Calculations on rhombohedral Ga$_{7}$Rb$_{2}$Te in R$\bar{3}$m, #166 with r²SCAN+rVV10 yield an energy of formation of -0.33 eV/atom.
Calculations on rhombohedral Gd$_{3}$O$_{6}$Y in R$\bar{3}$, #148 with HSE06 yield a computed least direct gap of 5.52 eV.
Calculations on a (101)-oriented surface of orthorhombic Al$_{2}$CoSiTi$_{2}$ in Cmcm, #63 with r2SCAN yield a work function of 4.37 eV.
With r2SCAN, we obtain for NiAs-type VP in P63/mmc a bulk modulus of 122 GPa.
With r2SCAN, we obtain for tetragonal Ba$_{6}$O$_{18}$Ta$_{3}$WZn$_{2}$ in I4/mmm, #139 a volume of 13.7 Å³/atom.
With r2SCAN, we obtain for cubic Ru$_{2}$Sc in Fd$\bar{3}$m, #227 an energy of formation of -0.36 eV/atom.
With r²SCAN+rVV10, we obtain for trigonal Cu$_{2}$Se$_{4}$SiSr in P3$_{1}$21, #152 a shear modulus of 28 GPa and a Young's modulus of 73 GPa.
Calculations on CaY2Sb2Te in Immm with r2SCAN yield an energy of formation of -1.50 eV/atom.